Computed values

When hexagonal Zn3Ru (No. 194) is calculated with r2SCAN, the D_calc is 9.21 g/cc, the signed distance to the hull of all other phases (positive above) is 39 meV/atom, the atomization energy per atom is 2.81 eV/atom and the DOS at EF is 0.39 per eV per atom.